Simulation summary

Q: What does r²SCAN+rVV10 give for Na4O(OH)2 in Pbam?
A: The heat of formation is -1.40 eV/atom.